Calculated properties

Crystal & Space group & Case & Theory & Remark & Result \\
\hline
Ba2SrFe2O6 & I4/mmm & - & r2SCAN + SOC & - & magnetocrystalline anisotropy constant -0.25 MJ/m³; MCA energy -0.13 meV per magnetic atom \\
Cs3RbAu2Sb2 & Pm & - & r2SCAN+rVV10 & - & η$_{Q}$(Rb) 0.11; gold electric field gradient (V$_{zz}$) -51.5 ×10²¹ V/m²; η$_{Q}$(Au) 0.15 \\
Ga$_{3}$Ir$_{2}$La$_{3}$ & Cmcm & 193Ir Mössbauer parameters & r²SCAN & - & nuclear quadrupole splitting of Ir 3.16 mm/s; iridium electric field gradient (V$_{zz}$) 18.1 ×10²¹ V/m²; η$_{Q}$(Ir) 0.93 \\
Li2AgRuCl8 & P2/m & - & r2SCAN shifted to the HSE06 gap & - & 589 nm refractive index 1.20 \\
Ba3LaIr2O9 & P63/mmc & - & HSE & - & largest magnitude of the magnetisation integrated over one Ir-centred atomic sphere 0.59 μ_B \\
Al2Mo3O12 & Pbcn & Mn on Mo's site, site 8d at 0.15 0.1 0.38, in the growth that favours it most & r2SCAN with HSE06 band edges & - & formation energy E$_{f}$ of the defect with charge +1 for a Fermi level at the top of the valence band 0.65 eV \\
Ge$_{3}$As$_{2}$Se$_{6}$ & R$\bar{3}$m & hole-type charge carriers & HSE06 + SOC & - & peak thermoelectric power factor per relaxation time at 300 K for a thermopower magnitude of 100 μV/K or more 7.7 ×10¹⁰ W/(m K² s) \\
InGdTe$_{2}$ & R$\bar{3}$m & - & r2SCAN + SOC & - & μ$_{orb}$ of Gd (spins ∥ [0.29 0.58 1]) 0.027 μ_B \\
Ag$_{6}$BaF$_{12}$ & R$\bar{3}$m & - & r2SCAN shifted to the HSE06 gap & - & 589 nm refractive index 1.08 \\
Bi$_{4}$Mg$_{5}$Sr & P$\bar{3}$m1 & - & r2SCAN + SOC & The undoped crystal's own electrons and holes change the coefficient by 10 μV/K or more up to 10¹⁹ per cm³ at 300 K, up to 10²⁰ at 600 K and up to 10²⁰ at 900 K, and the second set's often at heavier doping and lower temperature too. Those values, of which some even have their sign reversed, hang on the gap, and on giving electrons and holes the same relaxation time. r2SCAN usually makes a gap too narrow. HSE06 gives these bands no gap & thermopower of the undoped material at 900 K assuming DOS-proportional scattering -7 μV/K \\
MnCu$_{2}$K$_{3}$Cl$_{9}$ & P$\bar{3}$m1 & - & HSE & - & largest magnitude of the magnetisation integrated over one Mn-centred atomic sphere 4.46 μ_B; largest magnitude of the magnetisation integrated over one Cu-centred atomic sphere 0.64 μ_B \\
K8I3Cl4 & C2/m & - & r2SCAN+rVV10 & - & ΔE$_{f}$ -1.83 eV/atom \\
Rh2AuGa2 & P4/mbm & - & r²SCAN & - & gold electric field gradient (V$_{zz}$) 0.61 ×10²¹ V/m²; η$_{Q}$(Au) 0.00; modulus of the gold nuclear quadrupole coupling e²Qq/h 8.00 MHz; max. NQR freq. (Au) 4.00 MHz \\
HgMg$_{2}$Te$_{3}$ & Cc & - & r2SCAN+rVV10 & - & mercury electric field gradient (V$_{zz}$) 0.81 ×10²¹ V/m²; η$_{Q}$(Hg) 0.65; modulus of the mercury nuclear quadrupole coupling e²Qq/h 7.59 MHz; max. NQR freq. (Hg) 4.05 MHz \\
film of Hg$_{2}$GeSe$_{4}$(001) on PbS(100) & - & - & r2SCAN+rVV10 with HSE06 band edges & this method missed its lab check & conduction band offset of the film with respect to the substrate -0.27 eV \\
AgPd$_{4}$Sc$_{5}$ & P4/mmm & neutral Ag vacancy, μ_Ag at the Ag-rich limit & r²SCAN & ends as Pd on Ag's site beside a vacancy of Pd & net moment change 0.0 μ_B \\
Ta3Mo2Ir & P4/mmm & - & r²SCAN & - & modulus of the iridium nuclear quadrupole coupling e²Qq/h 539 MHz; max. NQR freq. (Ir) 270 MHz \\
CoMn$_{3}$Ti$_{4}$ & P4/mmm & - & r2SCAN + SOC & - & magnetocrystalline anisotropy constant -0.14 MJ/m³; MCA energy -0.023 meV per magnetic atom \\
C$_{7}$H$_{9}$N$_{3}$O$_{2}$ & P$\bar{1}$ & - & r2SCAN+rVV10 shifted to the HSE06 gap & - & Abbe coefficient 13 \\
alpha-quartz SiO2 & P3221 & Al on Si's site next to C on O's site & r²SCAN & Al_Si–C_O(0) is lower with its parts further apart & trap level E$_{t}$ − E$_{v}$ (0/1+) 2.71 eV \\
RuCoS$_{4}$ & P2$_{1}$/c & - & r2SCAN + SOC & - & magnetocrystalline anisotropy constant 0.087 MJ/m³; MCA energy 0.048 meV per magnetic atom \\
Sb2S3 & P21/c & - & r2SCAN + SOC & - & intrinsic Seebeck coefficient at 900 K -72 μV/K \\
Ir$_{2}$W & Cmcm & - & r²SCAN & - & η$_{Q}$(W) 0.78 \\
Ca2CuAu & P21/m & - & r²SCAN & - & gold electric field gradient (V$_{zz}$) 15.1 ×10²¹ V/m²; η$_{Q}$(Au) 0.71 \\